Zr4NbN4 (I4/m, tetragonal) by DFT-r2SCAN → size of the Nb NMR quadrupolar coupling CQ 4.99 MHz, max. NQR freq. (Nb) 0.832 MHz, principal EFG component Vzz at the N site -0.22 ×10²¹ V/m², quadrupole asymmetry parameter for nitrogen 0.79, size of the N NMR quadrupolar coupling CQ 0.107 MHz, max. NQR freq. (N) 0.102 MHz
Sr2MgZn3Ga4 (P-4m2, tetragonal) by DFT-r2SCAN → size of the Mg NMR quadrupolar coupling CQ 2.92 MHz, max. NQR freq. (Mg) 0.875 MHz
La2SbS5 (Pbam, orthorhombic) by DFT-r2SCAN → size of the Sb NMR quadrupolar coupling CQ 12.3 MHz, max. NQR freq. (Sb) 3.46 MHz
ZrMn3B2 (P6/mmm, hexagonal) by DFT-r2SCAN → size of the Mn NMR quadrupolar coupling CQ 58.9 MHz, max. NQR freq. (Mn) 17.1 MHz, principal EFG component Vzz at the B site -0.75 ×10²¹ V/m², quadrupole asymmetry parameter for boron 0.00, size of the B NMR quadrupolar coupling CQ 0.734 MHz, max. NQR freq. (B) 0.367 MHz
V2AuGa (P4/mmm, tetragonal) by DFT-r2SCAN → size of the Ga NMR quadrupolar coupling CQ 25.7 MHz, max. NQR freq. (Ga) 12.9 MHz
BaGa2HfCl8 (P2/m, monoclinic) by r2SCAN+rVV10 → size of the Ga NMR quadrupolar coupling CQ 15.2 MHz, max. NQR freq. (Ga) 8.00 MHz, principal EFG component Vzz at the Hf site -17.3 ×10²¹ V/m², quadrupole asymmetry parameter for hafnium 0.30, size of the Hf NMR quadrupolar coupling CQ 1410 MHz, max. NQR freq. (Hf) 299 MHz
Y3BiS2 (P-3m1) by DFT-r2SCAN → size of the S NMR quadrupolar coupling CQ 2.13 MHz, max. NQR freq. (S) 1.07 MHz
Nb2NiCu (P4/mmm, tetragonal) by DFT-r2SCAN → size of the Ni NMR quadrupolar coupling CQ 7.41 MHz, max. NQR freq. (Ni) 3.70 MHz, principal EFG component Vzz at the Cu site -1.75 ×10²¹ V/m², quadrupole asymmetry parameter for copper 0.00, size of the Cu NMR quadrupolar coupling CQ 9.33 MHz, max. NQR freq. (Cu) 4.67 MHz